{"compound": "L10 NiFe", "space_group": "P4/mmm", "system": "(110) surface, 7.0-Å-thick slab", "method": "DFT (PBE)", "density of electronic states g(E) within roughly 0.2 eV on either side of the Fermi level [states/eV per atom]": 1.031, "maximum atom-resolved spin moment [μ_B]": 2.989}
{"compound": "Sc2GeSiO7", "space_group": "Cm", "method": "DFT (PBE)", "remark": "doubtful", "direction-averaged hole mass m_h (harmonic mean) [mₑ]": 3.090}
{"compound": "indium gallium phosphide InGa2P3", "space_group": "Cmc2_1", "system": "(110) surface, 7.7-Å-thick slab", "method": "DFT (PBEsol)", "CBM depth below vacuum [eV]": 3.78}
{"compound": "alpha-quartz SiO2", "space_group": "P3121", "system": "(0001) surface, 12.7 Å film", "method": "DFT (PBEsol)", "CBM depth below vacuum [eV]": 4.69, "observed": "SiO2 (amorphous): electron affinity 0.9 eV (300 K, approximate)"}